Calculations on a free-standing (112) film of 6 cation layers cut from tetragonal (P42/nmc) HfO2 (indexed on a 3.6 × 3.6 × 5.2 Å cell, bare, held to its symmetry) with r2SCAN+rVV10 (remark: not checked against measurements; keeps its phase only while its symmetry is held) yield an in-plane surface stress τ in the direction of the 5.04 Å cell vector (positive in tension) of -2.59 N/m, a surface stress perpendicular to the 5.04 Å cell edge (tensile positive) of 5.56 N/m and a magnitude of the surface shear stress along the 5.04 Å cell edge of 0.02 N/m.